Calculated properties

Calculations on zinc-blende InSb [F-43m] with r2SCAN yield a cell parameter a of 6.556 Å, a theoretical density of 5.578 g/cm3, an average distance from each atom to its closest neighbor of 2.839 Å and a separation of the closest pair of atoms of 2.839 Å. When it is measured, a = 6.48 Å (300 K) and the density is 5.775 g/cm³ (cubic, 300 K).
Calculations on the (001) surface of MnAl12 [Im-3] (11.1 Å film) with MACE-MPA-0 (machine-learned potential) yield a surface energy γ of 1.12 J/m^2.
With optB88-vdW, we obtain for a (001) slab of Ru2Rh [Cmcm] (8.5 Å thick) a workfunction of 5.35 eV.
With rev-vdW-DF2, we obtain for SnGeSi6O16 [C2/m] a volume of 8.7 Å³ per atom.
With WC, we obtain for Na2SnBi5 [I4/mmm] a D(E) averaged from about 0.4 eV below to about 0.4 eV above E_F of 0.529 states/eV per atom.
With HSE06@PBE, we obtain for a (010) film of ZrO2 (about 10 Å thick) a valence band maximum below the vacuum level of 8.20 eV.
Calculations on a (100) slab of monoclinic InGaO3 [C2/m] (12.7 Å thick) with MACE-MPA-0 (machine-learned potential) yield a surface energy γ of 0.40 J/m^2.
With PBE, we obtain for a (101) slab of L10 PdZn [P4/mmm] (13.3 Å thick) a D(E) averaged from about 0.2 eV below to about 0.2 eV above E_F of 0.291 states/eV per atom.